H-covered Ge(001)-2×1, reaction H* + H* → H2(g) (recombinative desorption) at the two atoms of one dimer (Ge-H and Ge-H), 2.56 nm² cell by r2SCAN+rVV10 (remark: this method missed its lab check on barriers) => energy barrier 2.14 eV, activation energy of the reverse reaction starting from the adsorbed products 0.79 eV
methylated amorphous SiO2 with 2.8 Si-CH3/nm² and 1.4 OH/nm² (model of SiOCH), reaction O-H* + MoOCl4 → O-MoOCl3* + HCl, supercell area of 1.45 nm² by ωB97M-V//r2SCAN+rVV10 (remark: r2SCAN+rVV10 missed its lab check on barriers; one patch of a glass that a learned potential made; the slab may have a lower form) => ΔE‡ (from the adsorbed state) 0.83 eV, transition-state energy relative to the separated reactants -0.03 eV
bare W(110), reaction imidazole → N2C3H3* + H* (by N-H scission), 1.13 nm² cell by RPBE//r2SCAN+rVV10 (remark: r2SCAN+rVV10 missed its lab check on barriers) => ΔE‡ (from the adsorbed state) 1.01 eV, transition-state energy relative to the separated reactants -0.03 eV
clean (110) surface of Mo, reaction W(CO)6 → W(CO)5* + CO* (dissociative adsorption), surface supercell of 1.12 nm² by rev-vdW-DF2//r2SCAN+rVV10 (remark: r2SCAN+rVV10 missed its lab check on barriers) => transition-state energy relative to the adsorbed state 0.18 eV, transition-state energy relative to the separated reactants -4.56 eV, activation energy for the back reaction 0.51 eV
Al2O3 with an amorphous structure, reaction Al-O + H2 → Al-H + H-O of one molecule with one Al-O bond, single site chosen for a low-energy TS and product: bond length 1.83 Å, Al under attack bound to 5 O, departing O bound to 3 Al with angles of 118° and 148° to that bond by r2SCAN on r2SCAN+rVV10 geometries (remark: barely checked against measurements; a learned potential made the glass; other bonds change too; probably about 0.2 eV too low, to judge by coupled cluster on molecules; the search is unsure in glasses with a metal) => activation energy relative to the molecule's lowest-energy state next to the bond 0.29 eV
hydroxylated m-ZrO2(-111) surface (4.5 bridging OH/nm²), reaction O-H* + HfCpCl3 → O-Hf(C5H5)Cl2* + HCl (HfCpCl3 = trichloro(cyclopentadienyl)hafnium), supercell area of 1.33 nm² by r2SCAN+rVV10 (remark: this method missed its lab check on barriers; a higher saddle may lie on the way; an unconfirmed saddle; includes a rearrangement of the surface) => ΔE‡ (from the adsorbed state) 1.55 eV
2×1-reconstructed silicon (100) surface with each dimer capped by one NH2 and one H, every NH2 at the same end along the row, reaction N-H* + Zr(NMe2)4 → N-Zr(NMe2)3* + HNMe2 (first ligand exchange), simulation cell of area 1.18 nm² by rev-vdW-DF2//r2SCAN+rVV10 (remark: r2SCAN+rVV10 missed its lab check on barriers) => transition-state energy above the adsorbed reactants 0.42 eV, transition-state energy relative to the separated reactants -0.51 eV, Ea,rev (from adsorbed products) 0.63 eV, overall barrier Eb (biggest climb from any state to a downstream state, up to and including desorption) 0.61 eV
Cl-covered NiAl(110) (4.3 Cl/nm² on the terrace), etch step *AlCl2 + *Cl → AlCl3(g) (the Al is an adatom, and takes Cl from the terrace), cell area 0.92 nm² by r2SCAN+rVV10 (remark: not checked against measurements) => reaction barrier 0.36 eV, Ea,rev (from the adsorbed products) 0.37 eV, largest cumulative energy rise from any state to a later one on the reaction and desorption pathway 2.01 eV